When Mn3ZnC (space group Pm-3m) is calculated with r2SCAN, the ε$_2$^inter(0.5 eV) is 12, the ε$_2$^inter(0.75 eV) is 19, the ε$_2$^inter(1 eV) is 20, the ε$_2$^inter(1.25 eV) is 18, the ε$_2$^inter(1.5 eV) is 17 and the ε$_2$^inter(2 eV) is 16. When InPd$_4$Ca$_2$Ge$_3$ (space group P-4m2, no. 115) is calculated with r2SCAN, the ε$_2$^inter(3 eV) is 4.5 and the ε$_2$^inter(5 eV) is 6.4.